First-principles data

- (0001)-oriented wurtzite AlN between short-circuited (110)-oriented IrAl electrodes, 8 cation planes thick, CsCl-type IrAl strained to fit the film, abrupt single-domain model, polarized from bottom to top, with one N vacancy in the outermost layer at the top interface, one per 83 Å², neutral cell: RPBE on r2SCAN+rVV10 geometries (remark: not checked against measurements; the electrode is strained by up to 5.8%) vacancy formation energy (relative to N2 at 0 K, uncorrected) 2.42 eV
- (0001)-oriented wurtzite AlN between short-circuited (110)-oriented RuAl electrodes, 8 cation planes thick, CsCl-type RuAl strained to fit the film, abrupt single-domain model, polarized from bottom to top, with one N vacancy in the outermost layer at the top interface, one per 83 Å², neutral cell: RPBE on r2SCAN+rVV10 geometries (remark: not checked against measurements; the electrode is strained by up to 6.2%; an electrode reconstructed) vacancy formation energy (relative to N2 at 0 K, uncorrected) 2.09 eV